Calculated properties

Q: What does PET-OMat-S (machine-learned potential) give for PdHfO3 (space group R-3)?
A: The elastic stiffness coefficient c44 is 48.96 GPa, the VRH Poisson's ratio is 0.354, the longitudinal sound speed in the polycrystalline material is 4.892 km/s, the S-wave velocity of the polycrystalline material is 2.326 km/s and the θD from the mean sound velocity is 332.8 K.

Q: What does DFT (LDA) give for In3P2As (space group P3m1)?
A: The elastic stiffness coefficient c44 is 27.84 GPa, the VRH Poisson's ratio is 0.294, the empirically estimated Vickers hardness is 4.775 GPa, the longitudinal sound speed in the polycrystalline material is 4.578 km/s, the S-wave velocity of the polycrystalline material is 2.474 km/s and the θD from the mean sound velocity is 278.3 K.

Task: estimate the MACE-MPA-0 (machine-learned potential) result for Fe5Co4Ni (space group R-3m).
Answer: elastic stiffness coefficient c44 80.12 GPa, VRH Poisson's ratio 0.300, longitudinal sound speed in the polycrystalline material 6.287 km/s, S-wave velocity of the polycrystalline material 3.361 km/s and θD from the mean sound velocity 492.6 K

Task: estimate the MACE-MPA-0 (machine-learned potential) result for Ti2MoRu (space group P4/mmm).
Answer: elastic stiffness coefficient c44 38.38 GPa, VRH Poisson's ratio 0.350, longitudinal sound speed in the polycrystalline material 5.545 km/s, S-wave velocity of the polycrystalline material 2.666 km/s and θD from the mean sound velocity 359.9 K